Calculated properties

compound & space group & method & result \\
\hline
V2In2O7 & No. 12 & DFT-HSE06 & theoretical least direct gap 1.29 eV \\
GeCl & No. 166 & DFT-HSE06 & theoretical least direct gap 1.00 eV; theoretical band gap with spin-orbit coupling 0.91 eV \\